## polar orthorhombic hafnium dioxide [#29], carbon–titanium complex (C_O–Ti_Hf), charge +1, spin 1/2, on the O site with 3 Hf at a mean 2.10 Å, about C1 symmetry, nucleus: O with 2 Hf at 2.03 to 2.08 Å and 1 Ti at 2.17 Å, 2.78 Å from the atom with the most spin
PBEsol on HSE06 geometries results
remark: this charge is never the stable one; the electron may be partly the host's own
¹⁷O isotropic hyperfine coupling constant: -5.24 MHz
¹⁷O anisotropic HFCC A_aniso (A∥ = A_iso + 2A_aniso): -3.39 MHz
CQ(¹⁷O): -1.76 MHz
net spin within the atom's Voronoi cell: 0.024 electrons

## antiferrodistortive strontium titanium oxide, iridium-on-titanium substitution, charge +1, spin 1, about C1 symmetry, nucleus: O with 1 Ti at 1.94 Å, 1 Ir at 1.98 Å and 2 Sr at 2.72 to 2.74 Å, 1.98 Å from the atom with the most spin
r2SCAN on HSE06 geometries results
remark: some of the distortion may be the host's own; in a test radical the isotropic part was over 25% off the all-electron value
¹⁷O isotropic hyperfine coupling constant: -2.44 MHz
¹⁷O anisotropic HFCC A_aniso (A∥ = A_iso + 2A_aniso): -3.74 MHz

## MgO [Fm-3m], Mn on Mg's site, charge +1, spin 2, about D4h symmetry, nucleus: O with 1 Mn at 1.98 Å and 5 Mg at 2.12 to 2.26 Å, 1.98 Å from the atom with the most spin, mean of 4 alike
r2SCAN on HSE06 geometries results
remark: in a test radical the isotropic part was over 25% off the all-electron value
¹⁷O isotropic hyperfine coupling constant: -3.00 MHz
¹⁷O anisotropic HFCC A_aniso (A∥ = A_iso + 2A_aniso): 1.49 MHz

## cubic carbon [#227], boron–oxygen complex (B_C–O_C), charge -2, spin 1/2, about C1 symmetry, nucleus: O with 1 C at 1.34 Å and 1 B at 1.44 Å, part of the defect, 1.99 Å from the atom with the most spin
DD-PBE0 on HSE06 geometries results
¹⁷O isotropic hyperfine coupling constant: -82.9 MHz
¹⁷O anisotropic HFCC A_aniso (A∥ = A_iso + 2A_aniso): -19.4 MHz
CQ(¹⁷O): -10.4 MHz
net spin within the atom's Voronoi cell: 0.121 electrons

## cubic yttrium(III) oxide, chlorine-on-oxygen substitution, charge -1, spin 1, about C1 symmetry, nucleus: O with 4 Y at 2.23 to 2.28 Å, 6.76 Å from the atom with the most spin
PBEsol on HSE06 geometries results
¹⁷O isotropic hyperfine coupling constant: -6.92 MHz
¹⁷O anisotropic HFCC A_aniso (A∥ = A_iso + 2A_aniso): -1.61 MHz
CQ(¹⁷O): -0.79 MHz
net spin within the atom's Voronoi cell: 0.062 electrons

## β-gallia, fluorine–iron complex (F_O–Fe_Ga), charge 0, spin 2, on the O site with 3 Ga at a mean 1.91 Å and the Ga site with 6 O at a mean 2.00 Å, about C1 symmetry, nucleus: O with 3 Ga at 1.84 to 2.03 Å and 1 Fe at 2.13 Å, 2.13 Å from the atom with the most spin
DD-PBE0 on HSE06 geometries results
¹⁷O isotropic hyperfine coupling constant: -10.8 MHz
¹⁷O anisotropic HFCC A_aniso (A∥ = A_iso + 2A_aniso): -2.14 MHz
net spin within the atom's Voronoi cell: 0.041 electrons

## alpha-quartz SiO2 [P3221], Zr on Si's site next to Zr on Si's site, charge -1, spin 1/2, about C1 symmetry, nucleus: O with 1 Si at 1.59 Å and 1 Zr at 1.97 Å, 1.97 Å from the atom with the most spin
r2SCAN on HSE06 geometries results
remark: a lower, rearranged state exists; in a test radical the isotropic part was over 25% off the all-electron value
¹⁷O isotropic hyperfine coupling constant: -14.1 MHz
¹⁷O anisotropic HFCC A_aniso (A∥ = A_iso + 2A_aniso): -2.52 MHz

## 4H-carborundum, phosphorus–oxygen complex (P_C–Oᵢ), 4H polytype, charge 0, spin 1/2, on the quasi-cubic site of C, about C1 symmetry, nucleus: O with 1 P at 1.56 Å and 1 Si at 1.62 Å, part of the defect, 1.62 Å from the atom with the most spin
PBEsol on HSE06 geometries results
remark: this charge is never the stable one; probably depends on the cell's size; sensitive to the k-mesh
¹⁷O isotropic hyperfine coupling constant: -42.6 MHz
¹⁷O anisotropic HFCC A_aniso (A∥ = A_iso + 2A_aniso): -0.85 MHz
CQ(¹⁷O): -4.97 MHz
net spin within the atom's Voronoi cell: 0.017 electrons

## monoclinic zirconium oxide, gallium–gallium complex (Ga_Zr–Ga_Zr), charge -1, spin 1/2, about C1 symmetry, nucleus: O with 1 Ga at 1.91 Å and 2 Zr at 2.10 to 2.13 Å, 2.77 Å from the atom with the most spin
DD-PBE0 on HSE06 geometries results
remark: this charge is never the stable one
¹⁷O isotropic hyperfine coupling constant: -2.94 MHz
¹⁷O anisotropic HFCC A_aniso (A∥ = A_iso + 2A_aniso): -3.48 MHz
CQ(¹⁷O): -3.46 MHz
net spin within the atom's Voronoi cell: 0.017 electrons

## alpha-aluminium oxide, cadmium-on-aluminum substitution, charge +1, spin 1, about C3 symmetry, nucleus: O with 3 Al at 1.88 to 2.01 Å and 1 Cd at 2.15 Å, with the most spin, mean of 3 alike
r2SCAN on HSE06 geometries results
remark: in a test radical the isotropic part was over 25% off the all-electron value
¹⁷O isotropic hyperfine coupling constant: -20.6 MHz
¹⁷O anisotropic HFCC A_aniso (A∥ = A_iso + 2A_aniso): -21.1 MHz

## rutile germanium oxide [#136], chromium-on-germanium substitution, charge -1, spin 3/2, about D2h symmetry, nucleus: O with 3 Ge at 1.87 to 1.92 Å, 3.94 Å from the atom with the most spin, mean of 8 alike
r2SCAN on HSE06 geometries results
remark: in a test radical the isotropic part was over 25% off the all-electron value
¹⁷O isotropic hyperfine coupling constant: -0.50 MHz
¹⁷O anisotropic HFCC A_aniso (A∥ = A_iso + 2A_aniso): -0.21 MHz

## wurtzite ZnO [P63mc], Rh on Zn's site, charge 0, spin 3/2, about C3v symmetry, nucleus: O with 3 Zn at 1.96 Å and 1 Rh at 2.14 Å, 2.14 Å from the atom with the most spin
r2SCAN on HSE06 geometries results
remark: in a test radical the isotropic part was over 25% off the all-electron value
¹⁷O isotropic hyperfine coupling constant: -23.6 MHz
¹⁷O anisotropic HFCC A_aniso (A∥ = A_iso + 2A_aniso): -5.07 MHz

## A-type lanthanum(III) oxide, germanium–vacancy complex (Ge_La–V_O), charge 0, spin 1/2, on the O site with 4 La at a mean 2.39 Å, about Cs symmetry, nucleus: O with 1 Ge at 1.91 Å and 3 La at 2.49 to 2.64 Å, 1.91 Å from the atom with the most spin, mean of 2 alike
PBEsol on HSE06 geometries results
remark: this charge is never the stable one
¹⁷O isotropic hyperfine coupling constant: -1.64 MHz
¹⁷O anisotropic HFCC A_aniso (A∥ = A_iso + 2A_aniso): -7.49 MHz
CQ(¹⁷O): -3.42 MHz
net spin within the atom's Voronoi cell: 0.049 electrons

## hafnium zirconate [#7], aluminum–nitrogen complex (Al_Hf–N_O), polar orthorhombic phase, Hf and Zr in alternate (001) planes, charge +1, spin 1/2, on the O site with 2 Hf and 1 Zr at a mean 2.11 Å, about C1 symmetry, nucleus: O with 1 Al at 1.92 Å and 2 Zr at 2.05 to 2.14 Å, 2.66 Å from the atom with the most spin
HSE06 results
¹⁷O isotropic hyperfine coupling constant: -5.53 MHz
¹⁷O anisotropic HFCC A_aniso (A∥ = A_iso + 2A_aniso): -3.23 MHz
CQ(¹⁷O): 1.73 MHz
EFG asymmetry parameter η: 0.69
net spin within the atom's Voronoi cell: 0.018 electrons
site-projected net spin of s character (PAW sphere): 0.001 electrons

## sinoite (disilicon dinitride oxide), aluminum–oxygen complex (Al_Si–O_N), charge -1, spin 1/2, about C1 symmetry, nucleus: O with 2 Si at 1.62 to 1.63 Å, 3.54 Å from the atom with the most spin
DD-PBE0 on HSE06 geometries results
remark: this charge is never the stable one
¹⁷O isotropic hyperfine coupling constant: -7.11 MHz
¹⁷O anisotropic HFCC A_aniso (A∥ = A_iso + 2A_aniso): -1.38 MHz
CQ(¹⁷O): -5.49 MHz
net spin within the atom's Voronoi cell: 0.037 electrons

## zircon-type hafnium orthosilicate, fluorine–phosphorus complex (F_O–P_Si), charge +1, spin 1/2, about Cs symmetry, nucleus: O with 1 Si at 1.64 Å and 2 Hf at 2.13 to 2.28 Å, 2.78 Å from the atom with the most spin, mean of 2 alike
HSE06 results
remark: this charge is never the stable one
¹⁷O isotropic hyperfine coupling constant: -22.1 MHz
¹⁷O anisotropic HFCC A_aniso (A∥ = A_iso + 2A_aniso): -8.20 MHz
CQ(¹⁷O): -2.72 MHz
EFG asymmetry parameter η: 0.71
net spin within the atom's Voronoi cell: 0.053 electrons
site-projected net spin of s character (PAW sphere): 0.003 electrons

## bixbyite In2O3 [Ia-3], Te on O's site, charge +1, spin 1/2, about C1 symmetry, nucleus: O with 4 In at 2.17 to 2.26 Å, 3.51 Å from the atom with the most spin
r2SCAN on HSE06 geometries results
remark: this charge is never the stable one; in a test radical the isotropic part was over 25% off the all-electron value
¹⁷O isotropic hyperfine coupling constant: -32.6 MHz
¹⁷O anisotropic HFCC A_aniso (A∥ = A_iso + 2A_aniso): -5.76 MHz